| compound | space group | system | method | result |
|---|---|---|---|---|
| BiSnAu | F-43m | neutral Bi antisite on the Sn site (Bi_Sn), pure-element reservoirs, 24-atom supercell | SevenNet-l3i5 (machine-learned potential) | formation energy 0.12 eV |
| Al2Ga3InP6 | C222 | Pb atom occupying an Al lattice site (Pb_Al), 1/4 substitution | HSE06 | calculated widest gap near the Fermi level 0.931 eV; calculated gap between filled and empty levels 0.000 eV |